## clean strained Si(001)-(2×1), ε∥ = +3.0%, reaction Sn (adatom) + Si (top layer) → Sn (top layer) + Si (adatom) (incorporation of an adatom), 2.51 nm² simulation cell
r2SCAN+rVV10 results
remark: includes a rearrangement of the surface
⟨r⟩ of the Sn–host bonds with Sn in the adatom position: 2.73 Å